Computed values

According to r2SCAN meta-GGA, an In atom (bonded to 5 O; 3.24 Å from the defect) at an O vacancy holding one H (charge +1; as H on metal; the missing O was bonded to 4 In; nearest metals In at 2.2 Å, In at 2.2 Å, In at 2.4 Å, In at 2.6 Å and In at 3.6 Å) in In₂O₃ with an amorphous structure (remark: such values missed their lab check, which had only other elements; a learned potential made the glass; includes a lasting rearrangement of the glass) has a quadrupole coupling C_Q of ¹¹⁵In of 203 MHz and a field-gradient asymmetry η of 0.56. According to r2SCAN meta-GGA, an In atom (bonded to 5 O and 1 H; to 6 O without the defect; 2.37 Å from the defect) at an O vacancy holding one H (charge +1; as H on metal; the missing O was bonded to 3 In and 1 Ga; nearest metals Ga at 1.9 Å, In at 2.2 Å, In at 2.4 Å, In at 2.6 Å and Ga at 3.6 Å) in InGaZnO₄ with an amorphous structure (remark: such values missed their lab check, which had only other elements; a learned potential made the glass) has a quadrupole coupling C_Q of ¹¹⁵In of 289 MHz and a field-gradient asymmetry η of 0.35. According to r2SCAN meta-GGA, an In atom (bonded to 5 O; to 6 O without the defect; 3.27 Å from the defect) at an O vacancy holding two H (charge +2; as one H on metal and a hydroxyl; the missing O was bonded to 2 In and 1 Ga; nearest metals Ga at 1.7 Å, In at 2.1 Å, Zn at 3.2 Å, In at 3.3 Å and Zn at 3.4 Å) in amorphous In-Ga-Zn oxide (In:Ga:Zn = 5:1:6) (remark: such values missed their lab check, which had only other elements; a learned potential made the glass) has a quadrupole coupling C_Q of ¹¹⁵In of -341 MHz and a field-gradient asymmetry η of 0.49. According to HSE06 on r²SCAN geometries, an In atom (bonded to 5 O; 3.38 Å from the defect) at interstitial H (charge -1; as a hydroxyl; nearest metals In at 2.4 Å, In at 2.6 Å, Zn at 2.6 Å, In at 2.6 Å and In at 3.3 Å) in amorphous In-Ga-Zn oxide (In:Ga:Zn = 2:1:1) (remark: such values missed their lab check, which had only other elements; a learned potential made the glass; it may ionize in a larger cell; metals trap two of the electrons, and in HSE06 such forms are almost never as stable as charge +1) has a quadrupole coupling C_Q of ¹¹⁵In of 207 MHz. According to LAK on r²SCAN geometries, an In atom (bonded to 4 O; 3.82 Å from the defect) at an O vacancy (charge +2; the missing O was bonded to 2 Ga and 1 Zn; nearest metals Ga at 2.1 Å, Zn at 2.4 Å, Zn at 3.1 Å, Ga at 3.2 Å and Zn at 3.5 Å) in amorphous In-Ga-Zn-O (In:Ga:Zn = 1:1:2) (remark: such values missed their lab check, which had only other elements; a learned potential made the glass) has a quadrupole coupling C_Q of ¹¹⁵In of -140 MHz. According to r2SCAN meta-GGA, an In atom (bonded to 6 O; 3.68 Å from the defect) at interstitial H (charge -1; as a hydroxyl; nearest metals Zn at 2.4 Å, In at 2.6 Å, In at 2.6 Å, In at 3.0 Å and In at 3.0 Å) in amorphous In-Ga-Zn oxide (In:Ga:Zn = 4:2:3) (remark: such values missed their lab check, which had only other elements; a learned potential made the glass; it may ionize in a larger cell; metals trap two of the electrons, and in HSE06 such forms are almost never as stable as charge +1; includes a lasting rearrangement of the glass; the sign means little, as η is near 1) has a quadrupole coupling C_Q of ¹¹⁵In of -222 MHz and a field-gradient asymmetry η of 0.95. According to LAK on r²SCAN geometries, an In atom (bonded to 6 O; to 7 O without the defect; 2.63 Å from the defect) at an O vacancy holding one H (charge +1; as H on metal; the missing O was bonded to 4 In; nearest metals In at 2.0 Å, In at 2.3 Å, In at 2.6 Å, In at 2.7 Å and Ga at 3.4 Å) in amorphous In-Ga-Zn oxide (In:Ga:Zn = 10:1:1) (remark: such values missed their lab check, which had only other elements; a learned potential made the glass) has a quadrupole coupling C_Q of ¹¹⁵In of -155 MHz. At the r2SCAN meta-GGA level, an In atom (bonded to 5 O; 2.75 Å from the defect) at interstitial H (charge -1; as H on metal; nearest metals Ga at 1.5 Å, Ga at 2.1 Å, In at 2.8 Å, Ga at 2.8 Å and In at 2.9 Å) in indium gallium oxide (amorphous, 1 In per 2 Ga) (remark: such values missed their lab check, which had only other elements; a learned potential made the glass; usually not the lowest form at this charge) shows a quadrupole coupling C_Q of ¹¹⁵In of -135 MHz and a field-gradient asymmetry η of 0.70.